Simulation summary

Ca₃FeCu₂O₆ (space group C2/m, No. 12) was studied in r2SCAN+rVV10, where its mean atomic volume equals 11.6 Å3/atom.

Sr₂MgGa₇ (space group C222, No. 21) was studied in HSE12s, where its DOS near EF (about ±0.4 eV) equals 0.244 states/eV per atom.

Within HSE06, Sr3Al2As4 (space group C2/c) is found to have a computed minimum direct band gap of 1.813 eV.

AgGeP₂ (space group I4̄2d, No. 122) was studied in GGA-PBEsol, where its computed energy gap equals 0.00 eV.